DFT results

BaSrWMoO8 [I-4] by MGGAC -> directionally averaged hole effective mass (harmonic mean) 2.902 m_e
BaCuAgSnS3Se [P1] by PBEsol -> directionally averaged hole effective mass (harmonic mean) 0.777 m_e, highest zone-center phonon frequency of the computed cell 355.0 cm^-1